Relaxed structures from a DFT study of the aqueous cleavage of the Si-N bond of Si(NH2)(OH)2-N(SiH3)2 (a cluster model of silicon nitride) by H2PO4⁻; 3 further explicit waters

They can include metastable forms and fragments. Learned potentials proposed many of the starting structures.

The reactants' complex (18 H, 2 N, 9 O, 1 P and 3 Si atoms, charge -1, singlet), relaxed in B3LYP-D4 in a continuum of water:
33
pbc="F F F"
N -1.349 -1.579 -0.197
Si 0.35 -0.878 -0.418
O 0.122 0.592 -0.943
O 1.028 -1.101 1.048
N 1.167 -1.892 -1.54
Si 1.719 -3.484 -1.081
Si 1.506 -1.236 -3.125
O -2.103 1.796 -0.681
P -2.842 1.7 0.726
O -2.241 2.896 1.614
O -2.487 0.374 1.38
O -4.294 2.004 0.529
O 0.376 2.816 2.206
O -0.282 0.224 2.949
O 1.65 2.579 -0.137
H -1.86 -1.659 -1.084
H -1.365 -2.507 0.241
H -1.264 2.848 1.813
H 0.595 -0.63 1.82
H 1.661 -4.388 -2.254
H 3.114 -3.47 -0.572
H 0.831 -4.007 -0.015
H 0.259 -0.86 -3.835
H 2.391 -0.049 -3.059
H 2.2 -2.296 -3.899
H -1.196 1.312 -0.76
H -1.148 0.266 2.467
H 0.7 3.575 2.714
H 2.561 2.257 -0.067
H 0.921 2.781 1.371
H 0.064 1.138 2.85
H -1.9 -0.921 0.418
H 1.118 1.798 -0.48

The products' complex (18 H, 2 N, 9 O, 1 P and 3 Si atoms, charge -1, singlet), relaxed in B3LYP-D4 in a continuum of water:
33
pbc="F F F"
N 3.112 0.903 -0.295
Si 1.607 0.105 -0.404
O 1.667 -1.486 -0.05
O 0.986 0.299 -1.901
N -0.992 -2.169 0.729
Si -0.894 -2.408 2.453
Si -1.5 -3.371 -0.427
O -0.777 1.952 2.439
P -0.733 1.624 0.869
O 0.627 0.797 0.737
O -1.879 0.736 0.482
O -0.58 2.947 0.174
O 2.175 3.703 0.049
O 0.044 2.742 -2.48
O -1.882 -0.322 -2.083
H 3.74 0.835 -1.096
H 2.558 2.809 -0.094
H 0.791 -1.861 0.228
H -0.921 1.169 2.999
H -2.2 -2.759 3.073
H -0.407 -1.148 3.064
H 0.057 -3.512 2.728
H -1.247 -4.693 0.2
H -2.943 -3.264 -0.759
H -0.713 -3.271 -1.678
H 1.212 3.534 0.124
H 0.702 1.212 -2.189
H 3.65 0.804 0.566
H -1.326 -1.216 0.511
H -0.761 2.625 -3.008
H -0.274 2.91 -1.558
H -0.916 -0.316 -2.209
H -1.981 0.091 -1.196

An intermediate (18 H, 2 N, 9 O, 1 P and 3 Si atoms, charge -1, singlet), relaxed in B3LYP-D4 in a continuum of water:
33
pbc="F F F"
N -1.352 1.93 -2.387
Si -0.35 0.597 -1.255
O 0.735 0.591 -2.515
O -1.756 -0.281 -1.306
N -0.131 1.781 0.023
Si 1.424 1.859 0.803
Si -1.38 2.8 0.659
O 0.889 -3.133 -0.534
P 1.59 -1.797 -0.603
O 0.54 -0.649 -0.299
O 2.652 -1.696 0.591
O 2.335 -1.469 -1.873
O 1.576 -2.268 2.962
O -0.74 -1.077 2.146
O -1.766 -2.892 -0.441
H -0.823 2.793 -2.539
H -2.278 2.193 -2.038
H 1.442 -0.094 -2.421
H -1.731 -1.199 -0.941
H 1.548 0.978 1.99
H 2.516 1.553 -0.147
H 1.604 3.256 1.285
H -1.368 4.167 0.07
H -2.711 2.205 0.385
H -1.205 2.942 2.127
H -2.135 -3.432 -1.155
H 2.281 -1.953 1.486
H 1.418 -3.218 3.079
H 0.683 -1.877 2.782
H -0.346 -0.861 1.27
H -0.868 -0.222 2.583
H -1.51 1.521 -3.312
H -0.781 -3.048 -0.478

An intermediate (18 H, 2 N, 9 O, 1 P and 3 Si atoms, charge -1, singlet), relaxed in B3LYP-D4 in a continuum of water:
33
pbc="F F F"
N 2.532 1.401 0.341
Si 1.189 0.004 0.471
O 2.145 -0.917 1.463
O 1.245 -0.275 -1.148
N -0.196 -1.451 0.73
Si -0.362 -1.982 2.435
Si -0.033 -2.781 -0.459
O -1.246 2.445 -0.548
P -1.377 1.653 0.759
O 0.134 1.114 1.088
O -1.771 2.489 1.95
O -2.222 0.385 0.57
O -3.074 -0.545 -1.782
O -0.734 0.763 -2.583
O 1.146 3.495 -1.12
H 3.397 1.091 -0.111
H 2.148 2.18 -0.231
H 3.014 -0.584 1.729
H -3.07 -1.51 -1.7
H -0.115 -0.848 3.345
H 0.577 -3.096 2.675
H -1.751 -2.468 2.61
H 1.385 -3.172 -0.568
H -0.805 -3.932 0.077
H -0.61 -2.373 -1.751
H -2.785 -0.207 -0.888
H 0.503 0.067 -1.73
H 2.794 1.806 1.245
H -1.084 -0.916 0.533
H -0.943 1.462 -1.904
H -1.51 0.165 -2.508
H 0.238 3.138 -0.911
H 1.238 3.397 -2.079
